- Ba₄Zn₃F₁₄ (barium zinc fluoride) (P6̄2m, hexagonal): r2SCAN largest linear electro-optic coefficient 0.06 pm/V, maximum electro-optic figure of merit n³r 0.24 pm/V
- 1L-WS₂ covered by a-Al₀.₇Nb₀.₃O₁.₈: r2SCAN (remark: a learned potential made the glass; this method failed its lab check) density of the insulating layer 3.362 g cm⁻³, high-frequency dielectric constant of the insulator 3.110
- Ba₂LaRu₃O₁₂ (barium lanthanum ruthenium oxide) (C2/m, monoclinic): r2SCAN N(EF) 0.36 per eV per atom, γ_band 15.3 mJ/(mol K²)
- BaSc₃(BO₃)₄ (R32, rhombohedral): r2SCAN first-neighbor distance r(B–O) 1.36 angstrom, first-neighbor distance r(Sc–O) 2.03 angstrom, first-neighbor distance r(Ba–O) 2.65 angstrom
- CaAu2ZnGa2 (P-3m1): r2SCAN magnitude of the Au quadrupole coupling constant 181 MHz, highest Au NQR frequency 90.6 MHz
- RbKFe2S4 (C2): r2SCAN + spin-orbit coupling MAE/V 0.037 MJ/m³, MAE 0.023 meV per magnetic atom
- SrIrGa2 (Cmcm): r2SCAN Vzz(Ir) 17.1 ×10²¹ V/m², ηQ(Ir) 0.01
- Ba₅P₃ (barium phosphide) (P6₃/mcm, hexagonal): r2SCAN+rVV10 first-neighbor distance r(Ba–P) 3.20 angstrom
- LaScIr2Ga2 (P-3m1), 193Ir Mössbauer spectrum: r2SCAN Ir quadrupole splitting 4.60 mm/s, Vzz(Ir) 29.8 ×10²¹ V/m², ηQ(Ir) 0.00
- SrFeIO₆ (P312, trigonal): r2SCAN + spin-orbit coupling MAE/V 0.058 MJ/m³, MAE 0.045 meV per magnetic atom
- ScPdPtAu (I-4m2): r2SCAN magnitude of the Au quadrupole coupling constant 310 MHz, highest Au NQR frequency 155 MHz
- V₂MnIr₂CuAl₂ (P4̄m2, tetragonal): r2SCAN + spin-orbit coupling Mn orbital moment for magnetization along the c axis 0.030 Bohr magnetons, local orbital moment on Mn for spin quantisation along the a axis 0.022 Bohr magnetons